Calculated properties

Ag2CaTe2 (P-3m1) by PBEsol+D3(BJ) -> formation energy -0.64 eV per atom